{"formula": "ordered BeTe0.5Se0.5", "sg": "#122", "case": "compare: mixture", "xc": "RPBE", "DFT-RPBE band gap energy Eg [eV]": 2.39}
{"formula": "Sc3SiB5", "sg": "#155", "case": "compare: mixture", "xc": "RPBE", "DFT-RPBE band gap energy Eg [eV]": 0.00}